Simulation summary

TiZn3 in P63/mmc
functional: r2SCAN
remark: metallic, and in good metals electrons carry most of the heat
electronic contribution to the thermal conductivity at 300 K (Wiedemann–Franz law): 25 W m-1 K-1
B/G ratio: 2.32
P-wave velocity VP: 5.09 km/s
S-wave velocity VS: 2.66 km/s
average elastic wave velocity vm: 2.98 km/s
T_Debye: 364 K
lower limit of lattice thermal conductivity: 0.98 W m-1 K-1

intermetallic BaY2Ag3 in P4/mmm
functional: r2SCAN
remark: metallic, and in good metals electrons carry most of the heat
electronic contribution to the thermal conductivity at 300 K (Wiedemann–Franz law): 25 W m-1 K-1
B/G ratio: 2.57
P-wave velocity VP: 3.42 km/s
S-wave velocity VS: 1.73 km/s
average elastic wave velocity vm: 1.94 km/s
T_Debye: 193 K
lower limit of lattice thermal conductivity: 0.43 W m-1 K-1

NbRhIr2 in P4/mmm
functional: r2SCAN
remark: metallic, and in good metals electrons carry most of the heat
electronic contribution to the thermal conductivity at 300 K (Wiedemann–Franz law): 92 W m-1 K-1
B/G ratio: 1.59
P-wave velocity VP: 5.96 km/s
S-wave velocity VS: 3.49 km/s
average elastic wave velocity vm: 3.87 km/s
T_Debye: 470 K
lower limit of lattice thermal conductivity: 1.2 W m-1 K-1

intermetallic Ca5Cu2Ga in I4/mcm
functional: r2SCAN
remark: metallic, and in good metals electrons carry most of the heat
electronic contribution to the thermal conductivity at 300 K (Wiedemann–Franz law): 13 W m-1 K-1
B/G ratio: 2.06
P-wave velocity VP: 4.32 km/s
S-wave velocity VS: 2.34 km/s
average elastic wave velocity vm: 2.61 km/s
T_Debye: 258 K
lower limit of lattice thermal conductivity: 0.55 W m-1 K-1

AgAl2 in P-3m1
functional: r2SCAN
remark: metallic, and in good metals electrons carry most of the heat
electronic contribution to the thermal conductivity at 300 K (Wiedemann–Franz law): 150 W m-1 K-1
B/G ratio: 2.07
P-wave velocity VP: 5.46 km/s
S-wave velocity VS: 2.96 km/s
average elastic wave velocity vm: 3.30 km/s
T_Debye: 387 K
lower limit of lattice thermal conductivity: 0.98 W m-1 K-1

intermetallic Ti6PdIn in Pm-3
functional: r2SCAN
remark: metallic, and in good metals electrons carry most of the heat
electronic contribution to the thermal conductivity at 300 K (Wiedemann–Franz law): 11 W m-1 K-1
B/G ratio: 2.16
P-wave velocity VP: 5.56 km/s
S-wave velocity VS: 2.98 km/s
average elastic wave velocity vm: 3.33 km/s
T_Debye: 385 K
lower limit of lattice thermal conductivity: 0.97 W m-1 K-1

La3CuN3 (lanthanum copper nitride) in P4/mmm
functional: r2SCAN
remark: metallic, and in good metals electrons carry most of the heat
electronic contribution to the thermal conductivity at 300 K (Wiedemann–Franz law): 27 W m-1 K-1
B/G ratio: 1.92
P-wave velocity VP: 5.43 km/s
S-wave velocity VS: 3.01 km/s
average elastic wave velocity vm: 3.35 km/s
T_Debye: 383 K
lower limit of lattice thermal conductivity: 0.94 W m-1 K-1

Hf2C in R-3m
functional: r2SCAN
remark: metallic, and in good metals electrons carry most of the heat
electronic contribution to the thermal conductivity at 300 K (Wiedemann–Franz law): 20 W m-1 K-1
B/G ratio: 2.49
P-wave velocity VP: 4.16 km/s
S-wave velocity VS: 2.13 km/s
average elastic wave velocity vm: 2.38 km/s
T_Debye: 280 K
lower limit of lattice thermal conductivity: 0.73 W m-1 K-1

intermetallic Ca2AuZn3 in Cm
functional: r2SCAN
remark: metallic, and in good metals electrons carry most of the heat
electronic contribution to the thermal conductivity at 300 K (Wiedemann–Franz law): 26 W m-1 K-1
B/G ratio: 2.56
P-wave velocity VP: 3.74 km/s
S-wave velocity VS: 1.89 km/s
average elastic wave velocity vm: 2.12 km/s
T_Debye: 229 K
lower limit of lattice thermal conductivity: 0.55 W m-1 K-1

Er2Rh3Si (erbium rhodium silicide) in R-3m
functional: r2SCAN
remark: metallic, and in good metals electrons carry most of the heat
electronic contribution to the thermal conductivity at 300 K (Wiedemann–Franz law): 29 W m-1 K-1
B/G ratio: 2.58
P-wave velocity VP: 4.69 km/s
S-wave velocity VS: 2.37 km/s
average elastic wave velocity vm: 2.66 km/s
T_Debye: 309 K
lower limit of lattice thermal conductivity: 0.80 W m-1 K-1

intermetallic Sc2MgRh3 in P4/mmm
functional: r2SCAN
remark: metallic, and in good metals electrons carry most of the heat
electronic contribution to the thermal conductivity at 300 K (Wiedemann–Franz law): 150 W m-1 K-1
B/G ratio: 2.11
P-wave velocity VP: 5.59 km/s
S-wave velocity VS: 3.01 km/s
average elastic wave velocity vm: 3.36 km/s
T_Debye: 398 K
lower limit of lattice thermal conductivity: 1.0 W m-1 K-1

PdCuZnAl in P4mm
functional: r2SCAN
remark: metallic, and in good metals electrons carry most of the heat
electronic contribution to the thermal conductivity at 300 K (Wiedemann–Franz law): 110 W m-1 K-1
B/G ratio: 3.01
P-wave velocity VP: 5.13 km/s
S-wave velocity VS: 2.46 km/s
average elastic wave velocity vm: 2.76 km/s
T_Debye: 347 K
lower limit of lattice thermal conductivity: 0.99 W m-1 K-1

Rh2GeAs in Pmc2_1
functional: r2SCAN
remark: metallic, and in good metals electrons carry most of the heat
electronic contribution to the thermal conductivity at 300 K (Wiedemann–Franz law): 32 W m-1 K-1
B/G ratio: 2.10
P-wave velocity VP: 5.52 km/s
S-wave velocity VS: 2.98 km/s
average elastic wave velocity vm: 3.32 km/s
T_Debye: 398 K
lower limit of lattice thermal conductivity: 1.0 W m-1 K-1

Cu6ZnSi (copper zinc silicide) in P-6m2
functional: r2SCAN
remark: metallic, and in good metals electrons carry most of the heat
electronic contribution to the thermal conductivity at 300 K (Wiedemann–Franz law): 110 W m-1 K-1
B/G ratio: 3.09
P-wave velocity VP: 5.21 km/s
S-wave velocity VS: 2.48 km/s
average elastic wave velocity vm: 2.78 km/s
T_Debye: 365 K
lower limit of lattice thermal conductivity: 1.1 W m-1 K-1

Co2MnGe (cobalt manganese germanide) in Fm-3m
functional: r2SCAN
remark: metallic, and in good metals electrons carry most of the heat
carrier thermal conductivity LσT at 300 K calculated with PBEsol: 67 W m-1 K-1
B/G ratio: 1.97
P-wave velocity VP: 6.34 km/s
S-wave velocity VS: 3.49 km/s
average elastic wave velocity vm: 3.89 km/s
T_Debye: 513 K
lower limit of lattice thermal conductivity: 1.5 W m-1 K-1

TiFe6Ge6 in P6/mmm
functional: r2SCAN
remark: metallic, and in good metals electrons carry most of the heat
carrier thermal conductivity LσT at 300 K calculated with PBEsol: 5.6 W m-1 K-1
B/G ratio: 1.59
P-wave velocity VP: 5.82 km/s
S-wave velocity VS: 3.41 km/s
average elastic wave velocity vm: 3.78 km/s
T_Debye: 472 K
lower limit of lattice thermal conductivity: 1.2 W m-1 K-1

Y3AgAl3Si2 (yttrium silver aluminum silicide) in P-62m
functional: r2SCAN
remark: metallic, and in good metals electrons carry most of the heat
electronic contribution to the thermal conductivity at 300 K (Wiedemann–Franz law): 14 W m-1 K-1
B/G ratio: 1.69
P-wave velocity VP: 5.84 km/s
S-wave velocity VS: 3.36 km/s
average elastic wave velocity vm: 3.73 km/s
T_Debye: 410 K
lower limit of lattice thermal conductivity: 0.95 W m-1 K-1

Hf3N in R-3c
functional: r2SCAN
remark: metallic, and in good metals electrons carry most of the heat
electronic contribution to the thermal conductivity at 300 K (Wiedemann–Franz law): 9.9 W m-1 K-1
B/G ratio: 1.83
P-wave velocity VP: 4.59 km/s
S-wave velocity VS: 2.58 km/s
average elastic wave velocity vm: 2.87 km/s
T_Debye: 330 K
lower limit of lattice thermal conductivity: 0.81 W m-1 K-1

hexagonal NbSi2
functional: r2SCAN
remark: metallic, and in good metals electrons carry most of the heat
electronic contribution to the thermal conductivity at 300 K (Wiedemann–Franz law): 24 W m-1 K-1
B/G ratio: 1.21
P-wave velocity VP: 8.26 km/s
S-wave velocity VS: 5.17 km/s
average elastic wave velocity vm: 5.70 km/s
T_Debye: 695 K
lower limit of lattice thermal conductivity: 1.7 W m-1 K-1
experiment: Debye temperature = 579 K (calorimetric, low-temperature specific heat)

intermetallic RhAu7 in Fm-3m
functional: r2SCAN
remark: metallic, and in good metals electrons carry most of the heat
electronic contribution to the thermal conductivity at 300 K (Wiedemann–Franz law): 47 W m-1 K-1
B/G ratio: 9.56
P-wave velocity VP: 3.21 km/s
S-wave velocity VS: 0.97 km/s
average elastic wave velocity vm: 1.11 km/s
T_Debye: 128 K
lower limit of lattice thermal conductivity: 0.43 W m-1 K-1

intermetallic YPdAl2 in Cmcm
functional: r2SCAN
remark: metallic, and in good metals electrons carry most of the heat
electronic contribution to the thermal conductivity at 300 K (Wiedemann–Franz law): 27 W m-1 K-1
B/G ratio: 1.82
P-wave velocity VP: 5.49 km/s
S-wave velocity VS: 3.10 km/s
average elastic wave velocity vm: 3.44 km/s
T_Debye: 384 K
lower limit of lattice thermal conductivity: 0.91 W m-1 K-1

In2BiTe (indium bismuth telluride) in R-3m
functional: r2SCAN+rVV10
remark: metallic, and in good metals electrons carry most of the heat
Wiedemann–Franz estimate of the electron thermal conductivity in r2SCAN at 300 K: 31 W m-1 K-1
B/G ratio: 2.49
P-wave velocity VP: 3.15 km/s
S-wave velocity VS: 1.61 km/s
average elastic wave velocity vm: 1.80 km/s
T_Debye: 173 K
lower limit of lattice thermal conductivity: 0.37 W m-1 K-1

HfB12 (hafnium boride) in Fm-3m
functional: r2SCAN
remark: metallic, and in good metals electrons carry most of the heat
electronic contribution to the thermal conductivity at 300 K (Wiedemann–Franz law): 25 W m-1 K-1
B/G ratio: 1.14
P-wave velocity VP: 10.1 km/s
S-wave velocity VS: 6.45 km/s
average elastic wave velocity vm: 7.09 km/s
T_Debye: 1069 K
lower limit of lattice thermal conductivity: 3.3 W m-1 K-1

intermetallic HfTiNbPd in P4mm
functional: r2SCAN
remark: metallic, and in good metals electrons carry most of the heat
electronic contribution to the thermal conductivity at 300 K (Wiedemann–Franz law): 28 W m-1 K-1
B/G ratio: 2.99
P-wave velocity VP: 4.64 km/s
S-wave velocity VS: 2.23 km/s
average elastic wave velocity vm: 2.51 km/s
T_Debye: 287 K
lower limit of lattice thermal conductivity: 0.75 W m-1 K-1